{"compound": "hexagonal zirconium", "space_group": "P63/mmc", "system": "B bound to a monovacancy, nearest neighbors of B: 6 Zr", "method": "r2SCAN+rVV10 on rescaled r2SCAN geometries", "remark": "not checked against measurements; a site further from the vacancy may bind it more", "binding energy of interstitial B to the vacancy (positive if they attract, without zero-point energy) [eV]": -0.04, "binding energy of interstitial B to the vacancy (positive if they attract, with zero-point energy from r2SCAN) [eV]": -0.04}
{"compound": "tetragonal iridium dioxide", "space_group": "P42/mnm", "system": "V_O–B complex, B adjacent to 3 O, with Ir of the host shifted off the regular lattice sites", "method": "RPBE on rescaled r2SCAN geometries", "remark": "not checked against measurements", "binding energy of interstitial B to the vacancy (positive if they attract, without zero-point energy) [eV]": 0.79, "binding energy of interstitial B to the vacancy (positive if they attract, with zero-point energy from r2SCAN) [eV]": 0.80}